DFT results

[derived from diffusion Monte Carlo on cohesion (with LDA's fixed nodes) and from the RPA on formation and cohesion (on r²SCAN's orbitals)] Sr₂AsI (R3̄m): amount by which the random phase approximation underestimates the cohesive energy = 0.21 eV/atom
[derived from diffusion Monte Carlo on cohesion (with LDA's fixed nodes) and from the RPA on formation and cohesion (on r²SCAN's orbitals)] BaSrO₂ (R3̄m): amount by which the random phase approximation underestimates the cohesive energy = 0.20 eV/atom
[derived from diffusion Monte Carlo on cohesion (with LDA's fixed nodes) and from the RPA on formation and cohesion (on r²SCAN's orbitals)] lithium oxide (Fm3̄m): amount by which the random phase approximation underestimates the cohesive energy = 0.21 eV/atom
[derived from diffusion Monte Carlo on cohesion (with LDA's fixed nodes) and from the RPA on formation and cohesion (on r²SCAN's orbitals)] As₂Te₂S (R3̄m): amount by which the random phase approximation underestimates the cohesive energy = 0.08 eV/atom
[derived from diffusion Monte Carlo on cohesion (with LDA's fixed nodes) and from the RPA on formation and cohesion (on r²SCAN's orbitals)] Ba(PF6)2 (P-4m2): amount by which the random phase approximation underestimates the cohesive energy = 0.27 eV/atom
[derived from diffusion Monte Carlo on cohesion (with LDA's fixed nodes) and from the RPA on formation and cohesion (on r²SCAN's orbitals)] Sr₄CaCl₁₀ (Immm): amount by which the random phase approximation underestimates the cohesive energy = 0.17 eV/atom
[derived from diffusion Monte Carlo on cohesion (with LDA's fixed nodes) and from the RPA on formation and cohesion (on r²SCAN's orbitals)] Ba₂Se₃ (C2/m): amount by which the random phase approximation underestimates the cohesive energy = 0.17 eV/atom
[derived from diffusion Monte Carlo on cohesion (with LDA's fixed nodes) and from the RPA on formation and cohesion (on r²SCAN's orbitals)] sodium magnesium fluoride (Pm3̄m): amount by which the random phase approximation underestimates the cohesive energy = 0.19 eV/atom